DFT results

Crystal	Space group	System	Functional	Remark	²⁷Al quadrupolar coupling constant [MHz]	Voronoi spin population of the atom [electrons]
wurtzite AlN	P63mc	O on N's site next to interstitial H, charge +1, spin 1/2, about Cs symmetry, nucleus: Al with 4 N at 1.88 to 1.90 Å, 4.01 Å from the atom with the most spin	DD-PBE0 on HSE06 geometries	this charge is never the stable one	1.93	0.009
corundum (alumina)	-	H interstitial defect (Hᵢ), charge 0, spin 1/2, about S6 symmetry, nucleus: Al with 6 O at 1.85 to 1.98 Å, 2.77 Å from the atom with the most spin, mean of 6 alike	r2SCAN on HSE06 geometries	this charge is never the stable one	1.66	-0.001